Calculated properties

Calculations on rutile TiO2 ((001) thin film, +3% in-plane biaxial strain, I-4 structure, parent rutile axes a ≤ b) with LDA (remark: the same calculation in PBEsol on the r2SCAN+rVV10 structure missed its lab check) yield a clamped-ion permittivity ε_∞,a of 6.75, a relative permittivity at optical frequencies for E ∥ b of 6.75 and a high-frequency relative permittivity parallel to the c axis of 8.67.